Computed values

Calculations on TiPtZn2 (P21/m) with DFT-r2SCAN yield a calculated energy gap of 0.00 eV. With DFT-r2SCAN, we obtain for NbFeP (P21/m) a calculated energy gap of 0.00 eV. With DFT-HSE06, we obtain for AuGa5Te8 (P-42m) a calculated energy gap of 0.93 eV. Calculations on Ba2PaP3 (C2/m) with r2SCAN+rVV10 yield a calculated energy gap of 0.83 eV. Calculations on Ba2FeTaO6 (Fm-3m) with GW (G₀W₀@r2SCAN) yield a calculated energy gap of 3.45 eV. Calculations on Na2AgNbSe4 (I-42m) with DFT-HSE06 yield a calculated energy gap of 1.71 eV. Calculations on Mg3Fe4V6O24 (P-1) with DFT-HSE06 yield a calculated energy gap of 3.69 eV. Calculations on NiRhSe6 (P-1) with DFT-HSE06 yield a calculated energy gap of 1.12 eV. With DFT-HSE06, we obtain for BiInTeS2 (P21/m) a calculated energy gap of 1.61 eV. Calculations on Ba6Ag2Ga (Fmmm) with r2SCAN+rVV10 yield a calculated energy gap of 0.00 eV. Calculations on CrNi14Pt (P4/mmm) with DFT-r2SCAN yield a calculated energy gap of 0.00 eV. With DFT-r2SCAN, we obtain for Y2MnIr4P3 (P-4m2) a calculated energy gap of 0.00 eV. As measured, CeNi5 (P6/mmm) has a band gap of 0 eV (a metal, no gap). Calculations on CeNi5 (P6/mmm) with DFT-r2SCAN yield a calculated energy gap of 0.00 eV. With DFT-HSE06, we obtain for Hg3TeO6 (Ia-3) a calculated energy gap of 2.56 eV. With DFT-r2SCAN, we obtain for Dy4B4O11F2 (C2/c) (remark: 4f levels left out) a calculated energy gap of 6.16 eV. With DFT-HSE06, we obtain for BaMnSnSe4 (Fdd2) a calculated energy gap of 2.61 eV.